formula, space group, method, theoretical electronic band gap [eV]
K2CaSn2S4, "C2/m, No. 12", HSE, 1.6